Simulation summary

the gas-phase reaction SiF(CH3)3 → SiF(CH3)2 + CH3 was studied in PBE0-D3(BJ) (remark: not checked against measurements), where its reaction enthalpy at 298 K equals 384.0 kJ/mol and its reaction entropy at 298 K and 1 bar equals 172 J/(mol K).
An O-site vacancy neighboring a F dopant on an O site in cubic Y<sub>2</sub>O<sub>3</sub> (at the energy minimum of the migration path) was studied in r²SCAN (remark: a rival form or path lies close; not checked against measurements), where its lowest principal value of the elastic dipole (positive if it expands the crystal) (charge +1, Fermi level at the valence band top) equals 1.3 eV, its middle principal value of the elastic dipole (positive if it expands the crystal) (charge +1, Fermi level at the valence band top) equals 3.1 eV and its highest principal value of the elastic dipole (positive if it expands the crystal) (charge +1, Fermi level at the valence band top) equals 3.1 eV.